Formula  Space group  Case  Theory  Remark  Result
ZrAl  Cmcm  0.2 at.% Zr-rich  RPBE + dilute-defect thermodynamics  the same calculation in r2SCAN missed its lab check on diffusion in compounds; a lower path may exist  effective Ea of diffusion by the divacancy mechanism at 300 °C, c direction, sum of formation and migration energies 5.02 eV
Al₃Nb  I4/mmm  0.2 at% Nb above stoichiometry, D0_22 (tI8) polymorph  RPBE + dilute-defect thermodynamics  the same calculation in r2SCAN missed its lab check on diffusion in compounds; a lower path may exist  effective Ea of diffusion by the divacancy mechanism at 300 °C, c direction, sum of formation and migration energies 7.27 eV
Al₅Mo  R-3c  0.2 at.% Mo-rich  PBEsol + dilute-defect thermodynamics  the same calculation in r2SCAN missed its lab check on diffusion in compounds; a lower path may exist  Q_eff for basal-plane diffusion via divacancies at 300 °C, E_f + Em 7.10 eV; effective activation energy for Mo interstitial-mediated diffusion in the basal plane at 300 °C (formation + migration) 5.09 eV
Al₃V  I4/mmm  0.2 at% Al above stoichiometry, D0_22 (tI8) polymorph  RPBE + dilute-defect thermodynamics  the same calculation in r2SCAN missed its lab check on diffusion in compounds; a lower path may exist; uses lower magnetic states in which it wasn't relaxed  Q_eff for basal-plane diffusion via divacancies at 300 °C, E_f + Em 3.72 eV